At the vdW-DF2 level, O3 on clean Cu(111) (coverage 1.14 per nm², intact) (remark: at best metastable, as a reacted form is lower in r2SCAN+rVV10) shows a shortest bond from adsorbate O to surface Cu of 1.99 Å.
According to r2SCAN+rVV10, 2,2,6,6-tetramethyl-3,5-heptanedione (enol) adsorbed on bare Cu2O(111) (coverage 0.81 per nm², intact) (remark: at best metastable, as a reacted form is lower in r2SCAN+rVV10) has a shortest bond from adsorbate O to surface Cu of 1.92 Å, a largest change in O-H bond length on adsorption of -0.034 Å, a largest change in C-O bond length on adsorption of 0.025 Å and a largest change in C-C bond length on adsorption of -0.015 Å.